Simulation summary

According to rev-vdW-DF2, ordered Ba0.5Sr0.5HfO3 (P4/mmm) (P4/mmm order with 67% unlike pairs) (remark: doubtful: it includes the strain energy of another functional's geometry) has an energy relative to the P4/mmm order with 33% unlike pairs of 2.098 meV/atom.
According to SevenNet-l3i5 (machine-learned potential), PdNi (R-3m) has a volume of 13.4 Å³ per atom.